When Nb on Zr's site next to a vacancy of O in monoclinic ZrO2 [P21/c] (charge -2, spin 1/2, on the O site with 4 Zr at a mean 2.21 Å, about C1 symmetry, nucleus: Nb with 6 O at 2.07 to 2.36 Å, part of the defect and with the most spin) is calculated with r2SCAN on HSE06 geometries (remark: transition-metal guests' couplings missed their lab check; the orbital term is left out, and may be large; in a test radical the isotropic part was over 25% off the all-electron value), the anisotropic hyperfine constant b of ⁹³Nb (A∥ = a + 2b) is -55.2 MHz.